Computed values

* Ag₂Mo₃O₉ (space group P3̄m1): r2SCAN total magnetic moment per atom 0.00 μB per atom
* Pr₄Cu₄O₁₁ (space group P2/m): r2SCAN+U (remark: 4f moments left out) total magnetic moment per atom 0.00 μB per atom
* ThPo₄Te (space group Cmcm): r2SCAN+D4 total magnetic moment per atom 0.00 μB per atom
* Na₂InIrS₄ (space group P2/m): r2SCAN total magnetic moment per atom 0.00 μB per atom
* Y₂NF₂ (space group P3̄m1): r2SCAN+D4 total magnetic moment per atom 0.00 μB per atom
* KNa₂Pb₃Mg₃In₃Se₁₂ (space group I222): r2SCAN total magnetic moment per atom 0.00 μB per atom
* Zn₂MnF₆ (space group I4/m): r2SCAN+U total magnetic moment per atom 0.00 μB per atom
* SrAl2GeO6 (space group P21/c): r2SCAN total magnetic moment per atom 0.00 μB per atom
* CaFeN (space group P4/mmm): r2SCAN total magnetic moment per atom 0.00 μB per atom
* BePtS₂ (space group P4₂/mmc): r2SCAN total magnetic moment per atom 0.00 μB per atom
* Ge₅P₁₂Se₅ (space group P2₁/m): r2SCAN+rVV10 total magnetic moment per atom 0.00 μB per atom
* Gd2CoIrB4 (space group P21/m): r2SCAN+rVV10 total magnetic moment per atom 0.00 μB per atom
* Tl2HgS4 (space group Pnma): r2SCAN+rVV10 total magnetic moment per atom 0.00 μB per atom
* Zn₂GaPN₄ (space group I4̄): r2SCANh total magnetic moment per atom 0.00 μB per atom
* Mn₆Al₅Si₆ (space group Pmm2): r2SCAN+rVV10 total magnetic moment per atom 0.18 μB per atom
* θ-CuAl2 (space group I4/mcm): r2SCAN+rVV10 total magnetic moment per atom 0.00 μB per atom
* ScZr₄Pd₅Pt₁₀ (space group P4/m): revTPSS total magnetic moment per atom 0.00 μB per atom
* BiGaO3 (space group Pc): r2SCAN total magnetic moment per atom 0.00 μB per atom
* LiAuGa2 (space group Fm-3m): r2SCAN total magnetic moment per atom 0.00 μB per atom
* W4FeB4 (space group C2/m): r2SCAN (remark: the magnetic order is undecided) total magnetic moment per atom 0.17 μB per atom
* G-phase Ti₆Ni₁₆Ge₇: r2SCAN total magnetic moment per atom 0.00 μB per atom
* ScIr₃H (space group Pm3̄m): SCAN total magnetic moment per atom 0.00 μB per atom
* HfNbONS₂ (space group R3m): r2SCAN+rVV10 total magnetic moment per atom 0.00 μB per atom
* TiGe2 (space group Cmcm): r2SCAN total magnetic moment per atom 0.00 μB per atom